Calculated properties

Task: estimate the r2SCAN+rVV10 result for TaF5 on an initially clean (010) face of NiSi, orthorhombic Pnma cell, shortest axis b (intact molecule, surface coverage 0.89 nm^-2) (remark: partly dissociated, with a bond stretched by over 18%; the thin slab distorts; at best metastable, as a reacted form is lower in r2SCAN+rVV10).
Answer: shortest bond from adsorbate Ta to surface Ni 2.53 Å, shortest bond from adsorbate F to surface Ni 2.21 Å, shortest bond from adsorbate F to surface Si 1.71 Å and largest change in Ta-F bond length on adsorption 0.378 Å

Task: estimate the rev-vdW-DF2 result for TaCl5 adsorbed on bare NiAl(110) (coverage 1.08 per nm², intact).
Answer: shortest bond from adsorbate Ta to surface Ni 2.44 Å